First-principles data

1. K₃La₂PuS₆ [C2/m, No. 12]: HSE06 calculated minimum direct energy gap 2.87 eV
2. Li₃NdSe₆Tm₂ [C2/m, No. 12]: HSE06 (remark: 4f levels left out) calculated minimum direct energy gap 2.91 eV
3. C₆FeMnN₆Rb₂ [R3̄m, No. 166]: HSE06 calculated minimum direct energy gap 4.91 eV
4. beta-zirconium nitride iodide: HSE06 calculated minimum direct energy gap 2.75 eV, calculated band gap including spin-orbit coupling 1.07 eV, calculated spin-orbit-corrected direct band-gap energy 2.31 eV
5. O₆PaRb₂Ta [P4mm, No. 99]: HSE06 calculated minimum direct energy gap 4.86 eV, calculated band gap including spin-orbit coupling 4.75 eV, calculated spin-orbit-corrected direct band-gap energy 4.82 eV
6. Sn2SiS4 [P21/c]: HSE06 calculated minimum direct energy gap 2.57 eV, calculated band gap including spin-orbit coupling 2.48 eV, calculated spin-orbit-corrected direct band-gap energy 2.55 eV [lab value: band gap = 2.0 eV (monoclinic)]
7. BaCeCl5 [C2/c]: HSE06 calculated minimum direct energy gap 4.61 eV
8. Cl₂FFe [Pnna, No. 52]: HSE06 calculated minimum direct energy gap 2.74 eV